Na2Ge3P3 in C2/m, P-site vacancy, site 4i at 0.25 0 0.8 / r2SCAN with HSE06 band edges / transition level above valence band (0/-1): 0.78 eV / transition level below conduction band (0/-1): 0.95 eV
Cu2ZrTe3 in C2/m, Zr vacancy / r2SCAN+rVV10 with HSE06 band edges / transition level above valence band (0/-1): 0.04 eV / transition level below conduction band (0/-1): 0.26 eV / transition level above valence band (-1/-2): 0.08 eV / transition level below conduction band (-1/-2): 0.22 eV
ZnV2O6 in Pbcn, F on O's site, site 8d at 0.25 0.36 0.4 / r2SCAN with HSE06 band edges (remark: further charges may be stable) / transition level above valence band (+1/0): 2.78 eV / transition level below conduction band (+1/0): 0.73 eV
10H-zinc sulfide, Zn-site vacancy, site 2b at 1/3 2/3 0.1 / HSE06 / transition level above valence band (+2/0): 0.74 eV / transition level below conduction band (+2/0): 2.65 eV / transition level above valence band (0/-1): 0.86 eV / transition level below conduction band (0/-1): 2.52 eV / transition level above valence band (-1/-2): 1.04 eV / transition level below conduction band (-1/-2): 2.34 eV
rhombohedral bismuth triiodide, La substitutional on Bi / r2SCAN+rVV10 with HSE06 band edges (remark: further charges may be stable) / transition level above valence band (0/-2): 2.83 eV / transition level below conduction band (0/-2): 0.25 eV
MgCdTe2 in P-4m2, interstitial H / DD-RSH-CAM / transition level above valence band (+1/-1): 1.56 eV / transition level below conduction band (+1/-1): 1.35 eV
Ba4Zr3O10 in I4/mmm, Al substitutional on Zr, site 4e at 0 0 0.14 / HSE06 (remark: further charges may be stable) / transition level above valence band (0/-1): 0.82 eV / transition level below conduction band (0/-1): 3.86 eV
BaSr2As2 in P-3m1, Co on Sr's site / r2SCAN+rVV10 with HSE06 band edges / transition level above valence band (+1/0): 0.59 eV / transition level below conduction band (+1/0): 1.43 eV / transition level above valence band (0/-1): 1.33 eV / transition level below conduction band (0/-1): 0.69 eV
BiSnBS4 in P2_1, Be substitutional on B / HSE06 / transition level above valence band (+1/-1): 0.50 eV / transition level below conduction band (+1/-1): 1.56 eV
W3Te2Se4 in P-6m2, Se-site vacancy, site 2g at 0 0 0.25 / r2SCAN+rVV10 with HSE06 band edges (remark: further charges may be stable) / transition level above valence band (0/-1): 0.82 eV / transition level below conduction band (0/-1): 0.27 eV / transition level above valence band (-1/-2): 1.05 eV / transition level below conduction band (-1/-2): 0.04 eV
BaAs2 in Pc, Te substitutional on As, site 2a at 0.9 0.35 0.71 / r2SCAN+rVV10 with HSE06 band edges / transition level above valence band (+1/0): 0.58 eV / transition level below conduction band (+1/0): 0.25 eV / transition level above valence band (0/-1): 0.62 eV / transition level below conduction band (0/-1): 0.21 eV
Rb2AgNbS4 in Fddd, Fe substitutional on Nb / HSE06 / transition level above valence band (0/-1): 1.23 eV / transition level below conduction band (0/-1): 1.90 eV / transition level above valence band (-1/-2): 2.13 eV / transition level below conduction band (-1/-2): 1.00 eV
Ba3ThSe5S2 in Imm2, F substitutional on S / HSE06 / transition level above valence band (+1/-1): 0.92 eV / transition level below conduction band (+1/-1): 1.57 eV
diamond cubic Si in Fd-3m, Bi on Si's site next to a vacancy of Si / r2SCAN (remark: at or just beyond a band edge in HSE06) / transition level above valence band (+2/+1): -0.14 eV / transition level above valence band (-1/-2): 0.89 eV
MgTi2O2(PO4)2 in P2_1/c, N substitutional on O, site 4e at 0.26 0.51 0.18 / r2SCAN with HSE06 band edges / transition level above valence band (+1/0): 1.50 eV / transition level below conduction band (+1/0): 3.56 eV / transition level above valence band (0/-1): 2.32 eV / transition level below conduction band (0/-1): 2.74 eV
Ag2BeSiSe4 in I-4, Be vacancy / HSE06 (remark: further charges may be stable) / transition level above valence band (-1/-2): 0.81 eV / transition level below conduction band (-1/-2): 1.63 eV
Ca2GeSiN4 in I-4, Ho on Ca's site, site 2a at 0 0 0 / HSE06 (remark: 4f levels left out) / transition level above valence band (+1/-1): 3.79 eV / transition level below conduction band (+1/-1): 1.22 eV / transition level above valence band (-1/-3): 4.34 eV / transition level below conduction band (-1/-3): 0.67 eV
wurtz-stannite Ag2CdGeS4, Ag-site vacancy / HSE06 (remark: further charges may be stable) / transition level above valence band (+1/-1): 0.15 eV / transition level below conduction band (+1/-1): 1.61 eV
KNdS2 in R-3m, Co substitutional on Nd / DD-RSH-CAM (remark: further charges may be stable; 4f levels left out) / transition level above valence band (+4/+2): 0.89 eV / transition level below conduction band (+4/+2): 2.98 eV / transition level above valence band (+2/-1): 1.01 eV / transition level below conduction band (+2/-1): 2.86 eV
ZnInPS in R3m, In-site vacancy / HSE06 (remark: further charges may be stable) / transition level above valence band (+1/-1): 0.98 eV / transition level below conduction band (+1/-1): 0.71 eV / transition level above valence band (-1/-3): 1.63 eV / transition level below conduction band (-1/-3): 0.06 eV
La3AlO6 in Cmc2_1, interstitial La / r2SCAN with HSE06 band edges / transition level above valence band (+3/+2): 4.18 eV / transition level below conduction band (+3/+2): 1.62 eV / transition level above valence band (+2/+1): 4.58 eV / transition level below conduction band (+2/+1): 1.22 eV / transition level above valence band (+1/0): 4.77 eV / transition level below conduction band (+1/0): 1.03 eV
monoclinic zirconia in P2_1/c, interstitial O paired with a Ti substitutional on Zr / r2SCAN (remark: the host may rearrange around Ti_Zr–O_i(-3)) / transition level above valence band (-2/-3): 3.59 eV
La3CuGeS7 in P6_3, Cu-site vacancy / DD-RSH-CAM / transition level above valence band (+1/-1): 0.69 eV / transition level below conduction band (+1/-1): 2.37 eV
K3(SeO4)F in I4/mcm, Cl substitutional on O / HSE06 / transition level above valence band (+1/0): 2.90 eV / transition level below conduction band (+1/0): 3.31 eV / transition level above valence band (0/-1): 3.35 eV / transition level below conduction band (0/-1): 2.86 eV